Simulation summary

Calculations on barium manganese iron phosphide (BaMnFeP2) (I-4m2) with r2SCAN meta-GGA yield an atomic volume of 20 Å³ per atom.
Calculations on NbO2F (Cc) with r2SCAN meta-GGA yield an electron effective mass mn* (density of states) of 2.9 m_e, a Nc at 300 K of 1.2e+20 cm⁻³, an energy difference between the first and second conduction bands of 0.36 eV, an effective mass of holes of 2.5 m_e, a m*_DOS,h of 9.1 m_e and an effective density of states in the valence band at 300 K of 6.9e+20 cm⁻³.